DFT results

With r²SCAN, we obtain for the metal atom (of those within 4 Å) whose 1s level changes most at an O vacancy (charge +2) in amorphous Ga-Zn oxide (Ga:Zn = 5:1) (remark: such values missed their lab check; a learned potential made the glass; most sites include a lasting rearrangement of the glass) a mean absolute ⁶⁷Zn quadrupolar coupling constant C_Q over 7 sites where that atom is Zn of 29.9 MHz, a minimum magnitude of the ⁶⁷Zn quadrupolar coupling constant C_Q over 7 sites where that atom is Zn of 17.4 MHz, a ⁶⁷Zn NMR quadrupolar coupling magnitude abs(C_Q), highest of 7 Zn sites of 45.8 MHz and a variability (1 SD) in the magnitude of the ⁶⁷Zn QCC (C_Q) across 7 Zn-occupied sites of 12.9 MHz.
With LAK on r2SCAN geometries, we obtain for a metal with a share of the trapped electrons at an O vacancy (charge 0) in amorphous oxide of Ga and Zn in the atomic ratio 1:5 (remark: such values missed their lab check; a learned potential made the glass; some sites include a lasting rearrangement of the glass) a mean absolute ⁶⁷Zn quadrupolar coupling constant C_Q over 34 sites where that atom is Zn of 23.5 MHz, a minimum magnitude of the ⁶⁷Zn quadrupolar coupling constant C_Q over 34 sites where that atom is Zn of 10.0 MHz, a ⁶⁷Zn NMR quadrupolar coupling magnitude abs(C_Q), highest of 34 Zn sites of 56.6 MHz, a variability (1 SD) in the magnitude of the ⁶⁷Zn QCC (C_Q) across 34 Zn-occupied sites of 11.5 MHz, a site-averaged ⁶⁷Zn quadrupolar coupling magnitude abs(C_Q) over 6 sites bonded to 2 O of 41.3 MHz and a site-averaged ⁶⁷Zn quadrupolar coupling magnitude abs(C_Q) over 28 sites bonded to 3 O of 19.7 MHz.